Simulation summary

crystal; symmetry; theory; density ρ [g/cm3]; mean nearest-neighbour (NN) spacing [Å]; cell length a [Å]; b [Å]; lattice constant c [Å]; average Ta-site bond length (16 nearest neighbors) [Å]
TaRhGa; Pnma; PBEsol; 12.86; 2.548; 6.229; 3.929; 7.460; 3.029